DFT results

Compound	Symmetry	Case	Theory	Remark	Isotropic hyperfine parameter a(⁶⁹Ga) [MHz]	Anisotropic part (A∥ − a_iso)/2 of the ⁶⁹Ga hyperfine interaction [MHz]
wurtzite GaN	P63mc	As on N's site next to As on N's site, charge +1, spin 1/2, about Cs symmetry, nucleus: Ga with 4 N at 1.95 to 1.96 Å, 3.31 Å from the atom with the most spin, mean of 2 alike	r²SCAN on HSE06 geometries	the isotropic part lacks core polarization; in a test radical the isotropic part was over 25% off the all-electron value	-6.58	0.88